Calculated properties

Formula, Space group, System, Method, Remark, Result
Nb6Mn6Si4BAs, "P-62m, #189", -, DFT-r2SCAN, -, D_calc 7.12 g/cm^3; energy above the convex hull of competing phases 17 meV atom⁻¹; cohesive energy 5.33 eV per atom; Fermi-level density of states 0.53 per eV per atom
Ag2TaSbO6, "Imm2, #44", -, DFT-r2SCAN, -, energy above the convex hull of competing phases 20 meV atom⁻¹
Ti5NiSb2, I4/mcm, -, DFT-PBEsol, -, total magnetic moment per atom 0.00 Bohr magnetons per atom
W3Al8 (113), "C2/m, #12", -, DFT-r2SCAN, -, work function Φ 4.47 eV
Co2GaF7, "C2221, #20", -, r2SCAN+U, -, D_calc 4.67 g/cm^3; energy above the convex hull of competing phases 32 meV atom⁻¹
Pb2Fe2O5, "Ima2, #46", -, r2SCAN+U, -, maximum local magnetic moment 3.90 μ_B; net magnetization 0.00 T; magnetic energy difference ΔE = E_other − EFM (lowest-energy other order) -255.6 meV per magnetic atom
Ba3Sc2V2As2O5, "I4/mmm, #139", -, DFT-r2SCAN, -, total magnetic moment per atom 0.00 Bohr magnetons per atom
Hf2Si, Fddd, (112) surface, DFT-r2SCAN, -, work function Φ 3.69 eV
Bi4O5S, "P1, #1", -, r2SCAN+rVV10, -, total magnetic moment per atom 0.00 Bohr magnetons per atom
AgGaSiO5, "Pnnm, #58", -, DFT-r2SCAN, -, formation energy per atom -1.70 eV per atom
Fe4Ni3PtSi16, "P4/mmm, #123", -, DFT-PBEsol, -, shear elastic modulus 57.5 GPa; Young's modulus of elasticity 156 GPa
Th2GeTe, "R-3m, #166", -, r2SCAN+rVV10, -, D_calc 9.22 g/cm^3; energy above the convex hull of competing phases -44 meV atom⁻¹; cohesive energy 5.99 eV per atom; Fermi-level density of states 0.44 per eV per atom
InSbSe3, "Fdd2, #43", -, r2SCAN+rVV10, -, formation energy per atom -0.48 eV per atom
AgGaSnO2, "C2/m, #12", -, r2SCAN+rVV10, -, D_calc 6.98 g/cm^3; energy above the convex hull of competing phases 150 meV atom⁻¹; cohesive energy 4.29 eV per atom; Fermi-level density of states 0.14 per eV per atom
La7B, "Pmm2, #25", -, DFT-r2SCAN, the magnetic order is undecided, maximum local magnetic moment 0.33 μ_B; net magnetization 0.00 T; absolute value of the spin polarization at EF 2 %; magnetic energy difference ΔE = E_other − EFM (lowest-energy other order) -157 meV per magnetic atom
SrCeBiAuO6, "P2/m, #10", -, DFT-r2SCAN, with spin-orbit coupling, energy above the convex hull of competing phases 87 meV atom⁻¹
FrRbRaSrBi2, "Pmc21, #26", -, DFT-r2SCAN, -, D_calc 5.83 g/cm^3; energy above the convex hull of competing phases 12 meV atom⁻¹
Ti4Cu8Al3Sb, "Pm-3m, #221", -, DFT-r2SCAN, -, bulk modulus B 144 GPa
V8BC13H13Se16, "P3, #143", -, DFT-r2SCAN, -, formation energy per atom -0.43 eV per atom
RbSmGaH7, P21, -, DFT-r2SCAN, -, D_calc 3.45 g/cm^3; energy above the convex hull of competing phases 50 meV atom⁻¹
α-LiSiON, -, -, DFT-r2SCAN, -, D_calc 2.76 g/cm^3; energy above the convex hull of competing phases -15 meV atom⁻¹; cohesive energy 5.51 eV per atom
Ca8As5S, "I-4, #82", -, r2SCAN+rVV10, -, bulk modulus B 50 GPa
YMnScS4, "Imma, #74", -, DFT-r2SCAN, -, average voltage vs. Li down to 0.05 V 0.72 V; specific capacity for lithium down to 0.05 V 535 mAh/g; volume expansion on discharge to 0.05 V vs. Li metal 41 %
NaLaFeTcO6, P21/m, -, r2SCAN+U, -, maximum local magnetic moment 3.93 μ_B; net magnetization 0.04 T; absolute value of the spin polarization at EF 23 %; magnetic energy difference ΔE = E_other − EFM (lowest-energy other order) -146 meV per magnetic atom